Calculated properties

Calculations on Y5ScIn2N2 [I4/mmm, no. 139] with DFT (LDA) (remark: doubtful: it includes the strain energy of another functional's geometry) yield a mixing energy relative to Sc3InN and Y3InN in the Pm-3m structure of 12.88 meV per atom. With r2SCAN+rVV10, we obtain for Y2ScInN [P4/mmm] (remark: doubtful: it includes the strain energy of another functional's geometry) a mixing energy relative to Sc3InN and Y3InN in the Pm-3m structure of 21.69 meV per atom.